Simulation summary

Formula  Symmetry  Case  Theory  Remark  Result
W9TeO30  P21  -  HSE06  -  average volume per atom 13.6 Å^3/atom
BiCuO9Sr2Ti2  Cc  -  r2SCAN  -  maximum on-site magnetic moment 0.93 μB; saturation magnetization 0.00 T; lowest energy among non-FM spin configurations, referenced to FM -128.6 meV per magnetic atom
I6K4Pb  R-3c  -  r2SCAN+rVV10  -  bulk elastic modulus 14 GPa
Co26Cu2Fe14Ga16GeNi4Ti  Pm  (001)-oriented surface  r2SCAN  on the TiNi2Cu2Ga2Ge side of (001), N next to Ti, H to Ni and Ti  NH3 dissociation barrier relative to the adsorbed molecule at the r2SCAN level 0.96 eV; energy of the NH3 dissociation transition state with the r2SCAN functional -0.23 eV
InGa5O3N4  P63/mmc  -  HSE06  -  calculated smallest direct gap 2.21 eV; calculated density 6.31 g cm⁻³
As4Ba2O2TaTi3  Cmmm  -  r2SCAN  -  surface energy γ of the lowest-energy face in its most stable termination 0.58 J/m²; work function ϕ of the energetically favoured termination of the easiest-to-form crystal face 1.11 eV
MgNd2O6Si  R-3  -  r2SCAN  -  calculated density 6.75 g cm⁻³; signed distance to the hull of all other phases (positive above) 42 meV per atom
Mn7NiO16  P2/m  -  r2SCAN  -  maximum on-site magnetic moment 2.41 μB; saturation magnetization 0.00 T; lowest energy among non-FM spin configurations, referenced to FM -50 meV per magnetic atom
Cd16PdTe16  I-43m  -  HSE06  -  calculated Eg^SOC 1.09 eV
AsGeNi2O7Tl  P-3  -  r2SCAN+U+rVV10  -  total magnetic moment per atom 0.00 μB/atom
GaAlO3  P21/m  (100) surface, slab: large  the study of adsorption in HSE06+D4 (starting from r2SCAN's structures)  -  ΔE_ads of F (HSE06-D4) 2.84 eV
Os2P7Sb  P1  (211)-oriented surface  r2SCAN+rVV10  -  surface formation energy 0.97 J/m²
Mg2MnGeO6  R3  -  r2SCAN+U  the magnetic order is undecided  maximum on-site magnetic moment 2.62 μB; saturation magnetization 0.36 T; lowest energy among non-FM spin configurations, referenced to FM 0.0 meV per magnetic atom
PdPt17S36  P2/m  -  r2SCAN+rVV10  -  bulk elastic modulus 50 GPa
N48W31  P-31m  -  r2SCAN  -  bulk elastic modulus 258 GPa
AlFeRuTa  F-43m  -  r2SCAN  -  formation energy -0.53 eV per atom
CNNbSr  Pmmn  -  r2SCAN  -  average volume per atom 16.0 Å^3/atom
AgCsSiTe3  C2/m  vacancy on the Ag sublattice (V_Ag)  the study of a defect (r2SCAN+rVV10, against HSE06's band edges, with one trapped carrier's self-interaction removed)  -  defect formation energy for a midgap Fermi level, minimized over the allowed atomic chemical potentials 0.53 eV
rhombohedral NiSe  -  (11-20)-oriented surface  r2SCAN  -  surface formation energy 0.57 J/m²
AlAsGeO6  P1  -  r2SCAN+rVV10  -  average volume per atom 13.3 Å^3/atom
K2LaNO11Th5  P2_1/m  (001)-oriented surface  r2SCAN  -  semilocal ionisation potential IP = E_vac − EV 1.03 eV; depth of the conduction band minimum below the vacuum level in semilocal DFT -2.26 eV
GaNiPt2Sb2  P6_3/mmc  -  r2SCAN  -  calculated density 11.57 g cm⁻³; signed distance to the hull of all other phases (positive above) 47 meV per atom; crystal binding energy relative to isolated atoms 4.46 eV per atom; electronic density of states at the Fermi level N(EF) 0.42 per eV per atom
Na4Ag2MnCl8  Pmmm  -  r2SCAN+rVV10  the magnetic order is undecided  maximum on-site magnetic moment 4.46 μB; saturation magnetization 0.17 T; lowest energy among non-FM spin configurations, referenced to FM 0.0 meV per magnetic atom
GaInO3  Pna2_1  -  LDA  -  calculated density 7.50 g cm⁻³; signed distance to the hull of all other phases (positive above) 44 meV per atom